r2SCAN predicts that the (001) surface of orthorhombic HfCuSi in Pnma has a surface energy per unit area of 2.07 J/m².
r2SCAN predicts that the (100) surface of Cu2AuVSe4 in P-42m has a surface energy per unit area of 0.46 J/m².
PBEsol predicts that the (331) surface of fluorite-type CuAl2 has a surface energy per unit area of 1.48 J/m².
r2SCAN predicts that the (151) surface of orthorhombic ScGe3 in Cmcm has a surface energy per unit area of 1.06 J/m².
r2SCAN predicts that the (102) surface of B2AsP in I-42d has a surface energy per unit area of 1.83 J/m².
r2SCAN predicts that the (01-15) surface of rhombohedral GaAlN2 in R3m (remark: may be polar) has a surface energy per unit area of 2.84 J/m².
r2SCAN gives the (110) surface of monoclinic Na3BSe3 in C2/c a surface energy per unit area of 0.26 J/m².
r2SCAN predicts that the (0001) surface of rhombohedral CoAlO3 in R-3 (ISPIN = 1) has a surface energy per unit area of 2.45 J/m².
r2SCAN+rVV10 predicts that the (11-2) surface of monoclinic CsGeH3 in P21/m has a surface energy per unit area of 0.22 J/m².
r2SCAN gives the (021) surface of orthorhombic Hg2AuPO4 in Pbam a surface energy per unit area of 0.44 J/m².
r2SCAN predicts that the (10-11) surface of TbScSe2 in P-3m1 has a surface energy per unit area of 0.92 J/m².
r2SCAN predicts that the (510) surface of orthorhombic Li2ZnAl2(CN2)5 in C2221 has a surface energy per unit area of 0.54 J/m².
LDA predicts that the (110) surface of cubic Sc8Co7Rh in Pm-3m (ISPIN = 1) has a surface energy per unit area of 2.04 J/m².
r2SCAN+U predicts that the (100) surface of orthorhombic Na2LiMnF5 in Ima2 (remark: perhaps lowered by a distortion) has a surface energy per unit area of 0.46 J/m².
r2SCAN+D4 predicts that the (0001) surface of rhombohedral PtSe2 in R-3m has a surface energy per unit area of 0.15 J/m².
r2SCAN+U predicts that the (121) surface of NiGa2O4 in Imma (remark: may be polar) has a surface energy per unit area of 1.67 J/m².
r2SCAN gives the (2-10) surface of triclinic K2Ba7(O2)8 in P-1 a surface energy per unit area of 0.39 J/m².
r2SCAN+rVV10 predicts that the (110) surface of tetragonal CsKNaAlH2F4 in I-4m2 has a surface energy per unit area of 0.46 J/m².
r2SCAN predicts that the (001) surface of tetragonal ThRuAsO in P4/nmm has a surface energy per unit area of 1.39 J/m².
r2SCAN+rVV10 gives the (101) surface of tetragonal BiInSe2 in P4/mmm a surface energy per unit area of 0.22 J/m².
r2SCAN+rVV10 predicts that the (101) surface of monoclinic Tm3S4 in C2/m has a surface energy per unit area of 0.84 J/m².
r2SCAN gives the (21-34) surface of NaInS2 in R-3m a surface energy per unit area of 0.49 J/m².
r2SCAN predicts that the (10-17) surface of rhombohedral AgTe3 in R-3m has a surface energy per unit area of 0.10 J/m².
r2SCAN gives the (112) surface of orthorhombic HfWRe2N6 in Cmcm a surface energy per unit area of 2.41 J/m².
r2SCAN+rVV10 gives the (001) surface of triclinic SiPF7 in P1 a surface energy per unit area of 0.12 J/m².
r2SCAN gives the (10-12) surface of hexagonal Sc3As2Te in P63/mmc a surface energy per unit area of 1.00 J/m².
r2SCAN gives the (10-11) surface of Cu3WSbTe3 in R3m (remark: may be polar) a surface energy per unit area of 0.45 J/m².
r2SCAN gives the (111) surface of cubic Ca2AuP in Fm-3m a surface energy per unit area of 0.66 J/m².
r2SCAN+rVV10 predicts that the (112) surface of Cd4SiAs4 in I41/amd has a surface energy per unit area of 0.50 J/m².
r2SCAN gives the (110) surface of half-Heusler NbFeSb (ISPIN = 1) a surface energy per unit area of 2.12 J/m².
r2SCAN gives the (102) surface of KCu4S3 in P4/mmm a surface energy per unit area of 0.28 J/m².
r2SCAN predicts that the (221) surface of HfTaNi in P4/mbm (no spin) has a surface energy per unit area of 2.45 J/m².